Computed values

Calculations on a neutral B interstitial in SrNiGa3 (I4mm) (25-atom cell, from the pure elements) with GGA-PBEsol yield an energy of formation of 1.29 eV.

With r²SCAN, we obtain for Si_{Ni}^{×} (site 1 of 3) in Ca2Ni4AlSi3 (P-4m2) (relative to the pure elements, supercell of 30 atoms) an energy of formation of 0.50 eV.

Calculations on a neutral Sb-on-Rh antisite (site 2 of 2) in Rh2Sb (Pnma) (24-atom cell, Rh-rich) with r²SCAN yield an energy of formation of 4.06 eV.

Calculations on v_{Ge}^{×} (9-fold site) in Sc5Ge3 (Fmmm) (supercell of 32 atoms, under germanium-rich conditions) with r²SCAN yield an energy of formation of 3.01 eV.

Calculations on v_{Al}^{×} in MgPt9Al2 (P4/mmm) (relative to the pure elements, supercell of 48 atoms) with OFR2 (remark: doubtful: it includes the strain energy of another functional's geometry) yield an energy of formation of 3.50 eV.

Calculations on a neutral Si vacancy in V2MoSi (Ama2) (32-atom cell, from the pure elements) with r2SCAN+SOC yield an energy of formation of 5.45 eV.

With r2SCAN+rVV10, we obtain for v_{Hg}^{×} (site 1 of 3) in ordered Mg0.2Hg0.6Zn0.2Te (Cm) (relative to the pure elements, supercell of 30 atoms) an energy of formation of 1.49 eV.

With optB88-vdW, we obtain for v_{Se}^{×} (site 1 of 4) in NbWMo2Se8 (Imm2) (relative to the pure elements, supercell of 24 atoms) (remark: doubtful: it includes the strain energy of another functional's geometry) an energy of formation of 2.29 eV.

With r²SCAN, we obtain for C_{i}^{×} in ordered MgRh2Sn0.5Ge0.5 (P4/mmm) (relative to the pure elements, supercell of 32 atoms) an energy of formation of 3.20 eV.

Calculations on a neutral Rb vacancy in Rb2ScInCl6 (R-3) (30-atom cell, from the pure elements) with WC (remark: doubtful: it includes the strain energy of another functional's geometry) yield an energy of formation of 4.68 eV.

Calculations on Pd_{Sn}^{×} (8-fold site) in BaPdSn3 (I4mm) (relative to the pure elements, supercell of 25 atoms) with GGA-PBEsol yield an energy of formation of 0.74 eV.

With HSE, we obtain for v_{Fe}^{×} in Ba3Fe3Si2TaO14 (P321) (relative to the pure elements, supercell of 46 atoms) (remark: not the ground state; doubtful: two programs disagree under PBEsol) an energy of formation of 9.01 eV.

With GGA-PBEsol, we obtain for v_{N}^{×} (site 2 of 3) in Hf2MoN3 (P-6m2) (relative to the pure elements, supercell of 48 atoms) an energy of formation of 1.08 eV.

Calculations on v_{Sb}^{×} (site 7 of 8) in ordered In0.5Ga0.25Al0.25Sb (Pm) (relative to the pure elements, supercell of 32 atoms) with BEEF-vdW (remark: doubtful: it includes the strain energy of another functional's geometry) yield an energy of formation of 1.40 eV.

Calculations on a neutral Sn vacancy (10-fold site) in AgSn5 (Fmmm) (24-atom cell, Ag-rich) with GGA-PBEsol yield an energy of formation of 0.54 eV.

With GGA-PBEsol, we obtain for a neutral Au vacancy (site 3 of 3) in Sr2Au4InGa3 (P-4m2) (30-atom cell, from the pure elements) an energy of formation of 1.41 eV.